DFT results

HSE06 ΔSCF on r2SCAN+rVV10 geometries gives a Cl atom (in a molecule with no bond to the surface; bonded to Si; one of 2 alike) of intact adsorbed SiMe2Cl2 on amorphous SiO2 with 4.1 OH groups/nm² (adsorption density 0.69 nm⁻²) (remark: not checked against measurements; one small patch, and a learned potential made the glass; the surface is metastable, as it has a lower form) a core-level Cl 2p3/2 binding-energy shift (relative to Cl bonded to Si in gaseous SiMe2Cl2) of -0.36 eV.

RPBE ΔSCF on r2SCAN+rVV10 geometries predicts that a Cl atom (bonded to Nb; Cl-Nb 2.34 Å) of intact adsorbed NbCl5 on Ir(111), with a quarter layer of O in fcc hollows (2×2) (coverage 0.98 per nm²) (remark: not checked against measurements; partly dissociated, with a bond stretched by over 18%; at best metastable, as a reacted form is lower; a bond of the surface opens) has a ΔE_B(Cl 2p3/2) + Φ(adsorbate-free surface), relative to the average over 5 Cl bonded to Nb in gaseous NbCl5 of -2.86 eV.

r2SCAN ΔSCF on r2SCAN+rVV10 geometries predicts that a Cl atom (bonded to Al, and to Si of the surface) of intact adsorbed AlCl3 on Si0.5Ge0.5(100)-p(2×2) (clean, asymmetric-dimer model) (adsorption density 0.82 nm⁻²) (remark: not checked against measurements; one random arrangement of the alloy) has a Cl 2p3/2 binding energy minus that of Cl bonded to Al in gaseous AlCl3 of -1.79 eV, an initial-state contribution to the Cl 2p3/2 core-level shift relative to Cl bonded to Al in gas-phase AlCl3 of 0.75 eV and a core-hole screening part of the Cl 2p3/2 CLS relative to Cl bonded to Al in an isolated AlCl3 molecule of -2.54 eV.

r2SCAN ΔSCF on r2SCAN+rVV10 geometries predicts that a Cl atom (in Cl4W; bonded to W, and to W of the surface; one of 3 alike) of reacted WCl6 (split into Cl4W (on W) and 2 × Cl (on W)) on bare W(110) (coverage 0.88 per nm²) (remark: not checked against measurements; other products may be lower) has a Cl 2p3/2 BE shift (after adding the work function of the surface without adsorbates, reference: Cl attached to W in WCl6 vapor) of -1.76 eV, a Cl 2p3/2 BE shift, initial-state part (adsorbate-free surface WF added, reference: Cl bonded to W in gas-phase WCl6) of 0.26 eV and an electronic relaxation part of the work-function-corrected chlorine 2p3/2 XPS shift vs. Cl attached to W in WCl6 vapour (Φ of the adsorbate-free surface added) of -2.02 eV.

PBEsol ΔSCF on r2SCAN+rVV10 geometries gives a Cl atom (bonded to W; one of 2 alike) of intact adsorbed WCl6 on pristine Rh(111) (adsorption density 1.01 nm⁻²) (remark: not checked against measurements; at best metastable, as a reacted form is lower; a charge-transfer final state, so the main line may lie higher) a Cl 2p3/2 BE shift (after adding the work function of the surface without adsorbates, reference: Cl attached to W in WCl6 vapor) of -2.80 eV.

RPBE ΔSCF on r2SCAN+rVV10 geometries predicts that a Cl atom (bonded to W) of intact adsorbed WCl5 on pristine Co(0001) (adsorption density 1.19 nm⁻²) (remark: not checked against measurements; a charge-transfer final state, so the main line may lie higher) has a Cl 2p3/2 BE shift (after adding the work function of the surface without adsorbates, reference: Cl attached to H in HCl vapor) of -4.77 eV.

r2SCAN ΔSCF on r2SCAN+rVV10 geometries predicts that a Cl atom (bonded to Si, and to Ta of the surface; one of 3 alike) of intact adsorbed SiHCl3 on bare cubic TaN(100), distorted (coverage 0.65 per nm²) (remark: not checked against measurements; the thin slab distorts; the surface is metastable, as it has a lower form; partly dissociated, with a bond stretched by over 18%; the slab is probably too thin, so it may be 0.4 eV off; at best metastable, as a reacted form is lower) has a Cl 2p3/2 BE shift (after adding the work function of the surface without adsorbates, reference: Cl attached to Si in SiHCl3 vapor) of -3.97 eV, a Cl 2p3/2 BE shift, initial-state part (adsorbate-free surface WF added, reference: Cl bonded to Si in gas-phase SiHCl3) of -1.22 eV and an electronic relaxation part of the work-function-corrected chlorine 2p3/2 XPS shift vs. Cl attached to Si in SiHCl3 vapour (Φ of the adsorbate-free surface added) of -2.75 eV.

PBEsol ΔSCF on r2SCAN+rVV10 geometries predicts that a Cl atom (in ClHOTi; bonded to Ti) of the adsorbed product of the step (O)2TiCl2* + H2O → (O)2TiCl(OH)* + HCl (earlier: TiCl4 binds at O-H and loses Cl as HCl, then the grafted group loses Cl as HCl to another O-H) on TiO2(001) (anatase, hydroxylated, terminal OH at 4.7 nm⁻²) (adsorption density 0.78 nm⁻²) (remark: not checked against measurements; the real surface's full reconstruction is left out; the product may have lower forms) has a Cl 2p3/2 binding energy minus that of Cl bonded to Ti in gaseous TiCl4 of -1.83 eV.

PBEsol ΔSCF on r2SCAN+rVV10 geometries gives a Cl atom (bonded to Si of the surface) of reacted SiMe3Cl (split into C3H9Si (on N) and Cl (on Si)) on beta-Si3N4 (10-10) (clean surface) (adsorption density 0.76 nm⁻²) (remark: not checked against measurements; other products may be lower) a Cl 2p3/2 binding energy shift relative to Cl bonded to Si in gas-phase trimethylchlorosilane of 0.05 eV.

PBEsol ΔSCF on r2SCAN+rVV10 geometries gives a Cl atom (bonded to Si, and to Hf of the surface; one of 2 alike) of intact adsorbed SiMeCl3 on amorphous HfO2 with 6.7 OH groups/nm² (adsorption density 0.84 nm⁻²) (remark: not checked against measurements; one small patch, and a learned potential made the glass; at best metastable, as a reacted form is lower; a bond of the surface opens) a core-level Cl 2p3/2 binding-energy shift (relative to Cl bonded to Si in gaseous SiMeCl3) of -2.86 eV.

PBEsol ΔSCF on r2SCAN+rVV10 geometries gives a Cl atom (bonded to Zn of the surface; accepting 2 H bonds from O) of reacted SiMe3Cl (split into C3H10OSi (with OH from the slab, with no bond to the surface) and Cl (on Zn)) on wurtzite ZnO(10-10) hydroxylated to 3.0 terminal and 3.0 bridging OH plus 3.0 adsorbed H2O per nm² (adsorption density 0.75 nm⁻²) (remark: not checked against measurements; other products may be lower) a Cl 2p3/2 binding energy shift relative to Cl bonded to Si in gas-phase trimethylchlorosilane of -1.94 eV.

r2SCAN ΔSCF on r2SCAN+rVV10 geometries gives a Cl atom (bonded to Si, and to Cu of the surface) of intact adsorbed SiMe3Cl on Cu2O(111) (clean surface) (adsorption density 0.81 nm⁻²) (remark: not checked against measurements; another termination may be more stable; the surface is metastable, as it has a lower form; includes a rearrangement of the slab; at best metastable, as a reacted form is lower) a Cl 2p3/2 binding energy shift relative to Cl bonded to Si in gas-phase trimethylchlorosilane of 0.26 eV, an initial-state part of the Cl 2p3/2 shift (relative to Cl bonded to Si in gaseous SiMe3Cl) of 2.23 eV and a final-state (screening) part of the Cl 2p3/2 shift (relative to Cl bonded to Si in gaseous SiMe3Cl) of -1.97 eV.

RPBE ΔSCF on r2SCAN+rVV10 geometries gives a Cl atom (in Cl3Ti; bonded to Ti, and to Al of the surface; one of 2 alike) of the adsorbed product of the step TiCl4 → TiCl3* + Cl* on pristine Al(111) (adsorption density 0.91 nm⁻²) (remark: not checked against measurements; the product may have lower forms) a Cl 2p3/2 BE shift (after adding the work function of the surface without adsorbates, reference: Cl attached to Ti in TiCl4 vapor) of -2.99 eV.

PBEsol ΔSCF on r2SCAN+rVV10 geometries gives a Cl atom (in Cl3Ti; bonded to Ti) of the adsorbed product of the step O-H* + TiCl4 → O-TiCl3* + HCl on OH-terminated m-ZrO2(-111) (4.5 bridging OH nm⁻²) (adsorption density 0.75 nm⁻²) (remark: not checked against measurements; the product may have lower forms) a Cl 2p3/2 binding energy minus that of Cl bonded to Ti in gaseous TiCl4 of -3.23 eV.

r2SCAN ΔSCF on r2SCAN+rVV10 geometries gives a Cl atom (bonded to Si, and to Ti of the surface; one of 2 alike) of intact adsorbed SiMe2Cl2 on TiN(100) (clean surface) (adsorption density 0.86 nm⁻²) (remark: not checked against measurements; partly dissociated, with a bond stretched by over 18%; at best metastable, as a reacted form is lower) a core-level Cl 2p3/2 binding-energy shift (relative to Cl bonded to Si in gaseous SiMe2Cl2, after adding the adsorbate-free surface's work function) of -3.79 eV, an initial-state part of the Cl 2p3/2 shift (relative to Cl bonded to Si in gaseous SiMe2Cl2, after adding the adsorbate-free surface's work function) of -1.41 eV and a final-state (screening) part of the Cl 2p3/2 shift (relative to Cl bonded to Si in gaseous SiMe2Cl2, after adding the adsorbate-free surface's work function) of -2.38 eV.

PBEsol ΔSCF on r2SCAN+rVV10 geometries predicts that a Cl atom (bonded to 3 Ta of the surface) of the adsorbed product of the step BCl3 → BCl2* + Cl* on pristine Ta(110) (adsorption density 0.81 nm⁻²) (remark: not checked against measurements; the product may have lower forms) has a Cl 2p3/2 BE shift (after adding the work function of the surface without adsorbates, reference: Cl attached to B in BCl3 vapor) of -2.23 eV.

PBEsol ΔSCF on r2SCAN+rVV10 geometries gives a Cl atom (in Cl3Nb; bonded to Nb; Cl-Nb 2.31 Å) of reacted NbCl5 (split into Cl3Nb (on Al and Ru) and 2 × Cl (on Al and Ru)) on bare RuAl(110) (coverage 1.00 per nm²) (remark: not checked against measurements; other products may be lower) a ΔE_B(Cl 2p3/2) + Φ(adsorbate-free surface), relative to the average over 5 Cl bonded to Nb in gaseous NbCl5 of -2.66 eV.